At the PBEsol on r2SCAN geometries level, Ge substituted at the Ta position in non-crystalline Ta50Si20N30 (mean over sites) (remark: not checked against measurements; a learned potential made the glass; only 2 sites gave a value; sites were chosen for an easy hop of the host's atom) shows a migration barrier into a neighboring Ta vacancy of 0.67 eV.

At the r2SCAN level, Be substituted at the Ta position in non-crystalline Ni50Ta50 (mean over sites) (remark: not checked against measurements; a learned potential made the glass; only 2 sites gave a value; sites were chosen for an easy hop of the host's atom) shows a migration barrier into a neighboring Ta vacancy of 0.46 eV.